Computed values

At the MACE-MPA-0 (machine-learned potential) level, Co4WTi (F-43m, cubic) (-3% uniaxial strain along [110]) shows an energy relative to the unstrained cell of 7.969 meV/atom and a uniaxial stress, positive in tension of -6.975 GPa.